N12 run on In2Ga5PSb6 (R3m), +3.6% uniaxial deformation along [0001], cell otherwise fixed finished: ΔE vs. the undeformed cell = 10.91 meV per atom, uniaxial stress σ (positive in tension) = 3.370 GPa